{"compound": "Mn2Pd3", "space_group": "I4/mmm", "system": "face: (1 0 5)", "method": "RPBE", "remark": "on (105)", "potential of zero charge (RPBE) [V]": -0.32, "Cdl (RPBE) [μF/cm²]": 20.2}